DFT results

Crystal; Space group; System; Method; DOS near E_F (about ±0.4 eV) [states/eV per atom]
Ir4CuGa3; Fmmm, No. 69; -; LDA; 0.387
Ta9Nb2; C2/m, No. 12; -; LDA; 1.367
Ta3B4; Immm, No. 71; chlorine incorporated on the boron sublattice (Cl_{B}) (9-fold site), 1 out of 20; HSE06; 0.235
La2AgAl7; P4mm, No. 99; neutral aluminum monovacancy (V_{Al}) (site 4 of 5), supercell of 40 atoms; rev-vdW-DF2; 0.366